Simulation summary

BaMg2P2 (P-3m1) (+2.25% biaxial strain in the (0001) plane) was studied in DFT (PBEsol) (remark: without LO-TO splitting), where its ω_max(Γ) equals 303 1/cm.